Calculated properties

1. 4H-SiC (P63mc), C on Si's site next to a vacancy of Si, 4H polytype, charge -2, spin 1, on the hexagonal site of Si and the quasi-cubic site of Si, about C1 symmetry, nucleus: Si with 4 C at 1.82 to 1.91 Å, 3.78 Å from the atom with the most spin: PBEsol on HSE06 geometries N↑ − N↓ in the atom's Voronoi cell 0.011 electrons
2. monoclinic HfO₂, vacant O site, charge -1, spin 1/2, on the O site with 4 Hf at a mean 2.20 Å, about C1 symmetry, nucleus: Hf with 7 O at 2.04 to 2.26 Å, 5.75 Å from the atom with the most spin: r2SCAN on HSE06 geometries N↑ − N↓ in the atom's Voronoi cell 0.015 electrons
3. Si-I, Zn at a substitutional site adjacent to Ge at a substitutional site, charge +1, spin 3/2, about C3v symmetry, nucleus: Si with 4 Si at 2.36 Å, 6.01 Å from the atom with the most spin, mean of 3 alike: r2SCAN on HSE06 geometries (remark: the ground state is unsure; probably depends on the cell's size; sensitive to the k-mesh) N↑ − N↓ in the atom's Voronoi cell 0.034 electrons
4. beta-Si₃N₄, C at the N position, charge 0, spin 1/2, on the N site with 3 Si at a mean 1.73 Å, about C3h symmetry, nucleus: C with 3 Si at 1.81 Å, part of the defect and with the most spin: r2SCAN on HSE06 geometries N↑ − N↓ in the atom's Voronoi cell 0.723 electrons